formula & space group & theory & density of states within about 0.2 eV of the Fermi level [states/eV per atom] \\
\hline
PtCoLa$_{2}$Ge$_{4}$ & Amm2 & HSE06 & 0.367 \\